crystal & system & method & remark & E_mix (reference: MnPtS4 and MnPtSe4 sheets of the same type) [meV/atom] \\
\hline
MnPtSe2S2 & sheet & WC & doubtful: it includes the strain energy of another functional's geometry & 1.180 \\